Computed values

crystal, symmetry, functional, result
CsGaSe2, "C2/c, monoclinic", "r2SCAN with the gap of HSE06, with independent particles", extinction coefficient κ of the film at a wavelength of 193 nm 1.58; index of refraction of the film at 193 nm 2.21
Ga5Se8, "F-43m, cubic", "r2SCAN+rVV10, with independent particles", extinction coefficient κ of the film at a wavelength of 193 nm 2.39; index of refraction of the film at 193 nm 2.26; film thickness required to reach an optical density of 3 at 193 nm 43 nm
TiNbO2, "R-3m, rhombohedral", "r2SCAN, with independent particles", extinction coefficient κ of the film at a wavelength of 193 nm 1.64; index of refraction of the film at 193 nm 1.63; film thickness required to reach an optical density of 3 at 193 nm 66 nm
Sr3Ca2Ge2N6, "C2/m, monoclinic", "r2SCAN with the gap of HSE06, with independent particles", extinction coefficient κ of the film at a wavelength of 193 nm 1.23; index of refraction of the film at 193 nm 2.28
Ca4Gd4Ti4Ta3NbO28, "P2/m, monoclinic", "r2SCAN with the gap of HSE06, with independent particles", extinction coefficient κ of the film at a wavelength of 193 nm 1.09; index of refraction of the film at 193 nm 2.15
In4BiTe2, "I4_1/amd, tetragonal", "r2SCAN+rVV10, with independent particles", extinction coefficient κ of the film at a wavelength of 193 nm 1.79; index of refraction of the film at 193 nm 0.82
NaGe3N4, "Aea2, orthorhombic", "r2SCAN+rVV10 with the gap of HSE06, with independent particles", extinction coefficient κ of the film at a wavelength of 193 nm 0.92; index of refraction of the film at 193 nm 2.49
columbite-type NiV2O6, -, "r2SCAN+U with the gap of HSE06, with independent particles", extinction coefficient κ of the film at a wavelength of 193 nm 1.43; index of refraction of the film at 193 nm 2.02
SrLaOs2Ir2Si4, P4mm, "r2SCAN, with independent particles", extinction coefficient κ of the film at a wavelength of 193 nm 1.82; index of refraction of the film at 193 nm 2.03; film thickness required to reach an optical density of 3 at 193 nm 58 nm
Li2Ba6AgRe3N12, "P2_1/m, monoclinic", "r2SCAN with the gap of HSE06, with independent particles", extinction coefficient κ of the film at a wavelength of 193 nm 1.16; index of refraction of the film at 193 nm 2.23
KMgInS3, "Cmcm, orthorhombic", "r2SCAN with the gap of HSE06, with independent particles", extinction coefficient κ of the film at a wavelength of 193 nm 1.19; index of refraction of the film at 193 nm 2.72
YIrH6, "R-3m, rhombohedral", "r2SCAN with the gap of HSE06, with independent particles", extinction coefficient κ of the film at a wavelength of 193 nm 1.75; index of refraction of the film at 193 nm 2.10